With PBEsol, we obtain for ZrO2:(Ga,F) in the polar Pca2₁ phase, 3.12% cation-site Ga and 1.56% anion-site F (stress-free cell, one SQS of composition Zr31GaO63F, uniform +P to -P reversal, polar ↔ spacer layers) (remark: not checked against measurements) an energy of the reversed state relative to the start, with the dopants left in place of 15.7 meV per formula unit and a spontaneous polarization (half the charge switched along c) of 51.0 μC/cm².
Calculations on the reaction HfCl4 → HfCl3* + Cl* at a full inhibitor layer of aniline (bound by aniline + OH* → C6H6N* + H2O; 3.6 per nm²), less one molecule per cell, on (0001) surface of wurtzite CoO bearing 5.7 bridging OH groups per square nanometre, representing cobalt native oxide (surface cell area 1.40 nm², p = 10 Pa) with transition-state theory on rev-vdW-DF2//r2SCAN+rVV10 (remark: not checked against measurements; the product can fall back, so it assumes a further step that takes 1 s; this method nearly closes the oxide's gap; with estimated vibrations) yield a log10 of the net rate per site in s⁻¹, ignoring competing reactions (150 °C) of 0.2, a log10 of the net rate per site in s⁻¹, ignoring competing reactions (250 °C) of 0.4 and a log10 of the net rate per site in s⁻¹, ignoring competing reactions (350 °C) of 0.5.
Calculations on a Si dangling bond (backed by three O) with added H near the interface of nitrided SiO2 on Si(110) (at a depth of 6.1 Å in amorphous SiO2 from interface 1) with HISS (remark: one site in one model; shallow levels aren't counted; a lower structure may be missing) yield a stable charge across the gap of Si of 0.00 e.
With r2SCAN, we obtain for an In atom (bonded to 5 O; 2.73 Å from the defect) at interstitial H (charge -1; as a hydroxyl; nearest metals In at 2.6 Å, In at 2.6 Å, Zn at 2.7 Å, In at 2.7 Å and Zn at 2.7 Å) in amorphous ternary oxide containing indium and zinc in a mole ratio of 1 to 1 (remark: such values missed their lab check, which had only other elements; a learned potential made the glass; the structure isn't a minimum in HSE06; it may ionize in a larger cell; metals trap two of the electrons, and in HSE06 such forms are almost never as stable as charge +1; includes a lasting rearrangement of the glass) a quadrupole coupling C_Q of ¹¹⁵In of 374 MHz and a field-gradient asymmetry η of 0.61.
With LDA, we obtain for polar orthorhombic (Pca21) HfO2 with Mo on 6.25% of the cation sites and compensating vacancies on 3.12% of the cation sites (stress-free, one quasi-random Hf29Mo2O64 cell, uniform polarization reversal with the polar and spacer layers swapping roles) (remark: not checked against measurements) an energy of the reversed state relative to the start, with the dopants left in place of 6.6 meV per formula unit and a spontaneous polarization (half the charge switched along c) of 59.6 μC/cm².
With transition-state theory on r2SCAN+rVV10, we obtain for the reaction [C8H17S]* + Ru(EtCp)2 → EtCp* + [C8H17S]Ru(EtCp) (Ru(EtCp)2 = bis(ethylcyclopentadienyl)ruthenium) at a full inhibitor layer of 1-octanethiol (bound by OctSH → C8H17S* + ½ H2; 6.1 per nm²) on bare Cu(111) slab (surface cell area 1.48 nm², p = 10 Pa) (remark: not checked against measurements; an inhibitor lifts off the surface, over an unknown barrier; from a constrained structure, not a true saddle; the final products' energy is unknown; with estimated vibrations) a log10 of the net rate per site in s⁻¹, ignoring competing reactions (150 °C) of -98.5, a log10 of the net rate per site in s⁻¹, ignoring competing reactions (250 °C) of -79.8 and a log10 of the net rate per site in s⁻¹, ignoring competing reactions (350 °C) of -67.1.
Calculations on an F atom (bonded to Si of the surface) of reacted hexafluorobutadiene (split into C4F5 (on Si) and F (on Si)) on (2×1)-reconstructed Si(100) surface with one Si–OH and one Si–H per dimer, all Si–OH on the same side of the row (θ = 0.85 nm⁻²) with HSE06 ΔSCF on r2SCAN+rVV10 geometries (remark: not checked against measurements; other products may be lower) yield a core-level F 1s binding-energy shift (relative to F bonded to C in gaseous C4F6, 1.35 Å from its heavy neighbour) of -3.66 eV.
With harmonic transition-state theory on optB88-vdW//rev-vdW-DF2, we obtain for the F-transfer step from adsorbed MoF6 to the Mo(321) surface, MoF6* → MoF5* + F* (remark: the same calculation in rev-vdW-DF2 missed its lab check on barriers; it probably has a faster way to split; no saddle, as the path falls straight to the products; a reactant or product has no intact minimum; further bonds break past the saddle) a log10 of the backward rate constant in s⁻¹ (300 °C, per site at unit coverages) of -8.0.